Simulation summary

| Crystal | Symmetry | Case | experiment | Method | Result |
|---|---|---|---|---|---|
| Ti₃Os₂SnO | Fd3̄m, No. 227 | - | - | DFT (r2SCAN) | incompressibility 219 GPa |
| MgAlSbTe | P3m1, No. 156 | - | - | DFT (r2SCAN) | r2SCAN-calculated ε_inf 7.47 |
| indium tungstate | P2₁3, No. 198 | - | - | DFT-PBEsol | incompressibility 40 GPa |
| Y7Sc4SbN12 | P3m1 | - | - | r2SCANh | magnetic moment 0.0 μB/atom |
| thortveitite-type Mg2As2O7 | C2/m | - | density = 3.982 g/cm³ (thortveitite type, directly measured density) | DFT (r2SCAN) | density ρ 3.97 g/cc; energy relative to competing phases -3 meV atom⁻¹; cohesive energy 4.69 eV/atom |
| CsIn₄As₃Se₂ | C2/c, No. 15 | - | - | r2SCAN+rVV10 | density ρ 5.18 g/cc; energy relative to competing phases 28 meV atom⁻¹; cohesive energy 3.25 eV/atom |
| NaPtGa₂ | Cmcm, No. 63 | - | - | r2SCAN+rVV10 | incompressibility 65 GPa |
| BaSrC₃ | P1̄, No. 2 | (110)-oriented surface | - | r2SCAN+rVV10 | specific surface energy 0.8 J m-2 |
| niobium arsenide | Pmmn, No. 59 | - | NbAs (tetragonal, I41md): density = 7.93 g/cm³ | DFT (r2SCAN) | density ρ 8.00 g/cc; energy relative to competing phases 42 meV atom⁻¹; cohesive energy 5.40 eV/atom; electronic density of states at the Fermi level N(EF) 0.28 per eV per atom |
| Y₂ON | R3̄m, No. 166 | - | - | DFT (r2SCAN) | volume 14 Å^3/atom |
| AlTi₄N₃ MAX phase | - | (101̄0)-oriented surface | - | DFT (r2SCAN) | specific surface energy 1.9 J m-2 |
| WMo₄Si₃ | I4/mcm, No. 140 | - | - | DFT (r2SCAN) | volume 14 Å^3/atom |